formula, case, theory, remark, result
gaseous MoBr(CO)2⁺, "triplet, cation of: bromodicarbonylmolybdenum", ωB97X-D3(BJ), a ground state's spin is unsure, Mo–Br distance 2.327 angstrom; molybdenum–carbon distance (centre to ligand) 2.006 angstrom; θ(Br–Mo–C) 96 deg; angle subtended at Mo by two C atoms 89 deg
reaction MoO2Br2(g) + SiHCl3(g) → MoO2(SiCl3)Br(g) + HBr(g), -, ωB97X-D3(BJ), -, "Mo–Br bond distance (reacting bond, first reactant) 2.38 angstrom; Mayer bond index for the Mo-Br bond that reacts in the first reactant 1.03; Mo partial charge in the first reactant (Hirshfeld scheme) 0.83 e; internuclear distance of the reacting H–Si bond in the second reactant 1.47 angstrom; Mayer bond order in reactant 2 of the H–Si bond involved in the reaction 0.94"
gas-phase reaction MoO2Br2 + Si(NH2)(OSiH3)3 → MoO2(NHSi(OSiH3)3)Br + HBr, second reactant: a molecular model of an amino group on oxide; surface modeled: silicon oxynitride, ωB97X-D3(BJ), -, "Mo–Br bond distance (reacting bond, first reactant) 2.38 angstrom; Mayer bond index for the Mo-Br bond that reacts in the first reactant 1.03; Mo partial charge in the first reactant (Hirshfeld scheme) 0.83 e; internuclear distance of the reacting H–N bond in the second reactant 1.01 angstrom; Mayer bond order in reactant 2 of the H–N bond involved in the reaction 0.93"
reaction of MoO2Br2 with H2O2 to form MoO2(OOH)Br and HBr in the gas phase, -, ωB97X-D3(BJ), -, "Mo–Br bond distance (reacting bond, first reactant) 2.38 angstrom; Mayer bond index for the Mo-Br bond that reacts in the first reactant 1.03; Mo partial charge in the first reactant (Hirshfeld scheme) 0.83 e; internuclear distance of the reacting H–O bond in the second reactant 0.97 angstrom; Mayer bond order in reactant 2 of the H–O bond involved in the reaction 0.98"
the transition state of the gas-phase ligand exchange MoO2Br2 + AlH3 → MoH(O)2Br + AlH2Br, singlet path, ωB97X-D3(BJ), -, Mo···Br separation in the bond undergoing cleavage 2.51 angstrom; Mayer bond index of the breaking Mo···Br bond 1.00; Al···H separation in the bond undergoing cleavage 2.29 angstrom; Mayer bond index of the breaking Al···H bond 0.08; length of the developing molybdenum–hydrogen bond 1.69 angstrom; forming-bond Mo-H Mayer BO 0.82
pre-reaction adduct of MoO2Br2 with the OSiH2OSiH2 ring en route to MoO2(OSiH2OSiH2Br)Br in the gas phase, singlet; second reactant: a molecular model of a siloxane ring of two Si; surface modeled: silica, ωB97X-D3(BJ), -, d(Mo–Br) for the bond broken by the reaction 2.50 angstrom; Mayer bond index of the Mo-Br bond that the reaction cleaves 0.86; d(Si–O) for the bond broken by the reaction 1.73 angstrom; Mayer bond index of the Si-O bond that the reaction cleaves 0.79; r_Mo–O (bond formed during the reaction) 2.16 angstrom; Mo–O Mayer BO (bond made in the reaction) 0.28
"TS(MoO2Br2 + SiH2Cl2 → MoO2(SiHCl2)Br + HBr, gas-phase silylation)", S = 0 pathway, ωB97X-D3(BJ), -, Mo···Br separation in the bond undergoing cleavage 2.74 angstrom; Mayer bond index of the breaking Mo···Br bond 0.53; H···Si separation in the bond undergoing cleavage 2.03 angstrom; Mayer bond index of the breaking H···Si bond 0.12; length of the developing molybdenum–silicon bond 2.64 angstrom; forming-bond Mo-Si Mayer BO 0.72
transition state for gas-phase abstraction from MoBr4 by atomic hydrogen to give MoBr3 and HBr, quartet path, ωB97X-D3(BJ), -, Mo···Br separation in the bond undergoing cleavage 2.42 angstrom; Mayer bond index of the breaking Mo···Br bond 1.01; length of the developing hydrogen–bromine bond 1.95 angstrom; forming-bond H-Br Mayer BO 0.24
intermediate of the gas-phase reaction MoO2Br2 + SiH3OSiOSiH3 → MoO2(SiBr(OSiH3)2)Br, "singlet, with both the old and the new bonds; second reactant: a molecular model of a twofold Si, which is a silylene; surface modeled: silica", ωB97X-D3(BJ), -, d(Mo–Br) for the bond broken by the reaction 2.75 angstrom; Mayer bond index of the Mo-Br bond that the reaction cleaves 0.50; r_Mo–Si (bond formed during the reaction) 2.47 angstrom; Mo–Si Mayer BO (bond made in the reaction) 0.87; r_Si–Br (bond formed during the reaction) 2.32 angstrom; Si–Br Mayer BO (bond made in the reaction) 0.82
the gas-phase reaction MoO2Br2 + cyclo[OSiH2OSiH2OSiH2] → MoO2(OSiH2OSiH2OSiH2Br)Br, second reactant: a molecular model of a siloxane ring of three Si; surface modeled: silica, ωB97X-D3(BJ), -, Mo–Br distance in the product (broken bond) 3.48 angstrom; Mo–Br Mayer bond order in the product (broken bond) 0.12; length of the newly formed Mo–O bond in the product 1.85 angstrom; BO_Mayer(Mo–O) of the new bond in the product 0.88; length of the newly formed Si–Br bond in the product 2.23 angstrom; BO_Mayer(Si–Br) of the new bond in the product 1.05
transition state for MoO2Br2 + HOSiH2OSiH2OH → MoO2(OSiH2OSiH2OH)Br + HBr in the gas phase, singlet path; second reactant: a molecular model of a pair of neighbouring silanols; surface modeled: silica, ωB97X-D3(BJ), "another of the model's groups binds in the highest saddle, which may lie too low", Mo···Br separation in the bond undergoing cleavage 2.90 angstrom; Mayer bond index of the breaking Mo···Br bond 0.48; H···O separation in the bond undergoing cleavage 1.38 angstrom; Mayer bond index of the breaking H···O bond 0.22; length of the developing molybdenum–oxygen bond 2.01 angstrom; forming-bond Mo-O Mayer BO 0.60